First-principles data

At the DFT-r2SCAN level, NaTmGeO4 (Pnma) (at 300 K) shows a lattice contribution to the thermal conductivity parallel to a of 4.2 W/(m K), a lattice thermal conductivity along [010] of 6.5 W/(m K) and a lattice part of the thermal conductivity along c of 4.8 W/(m K).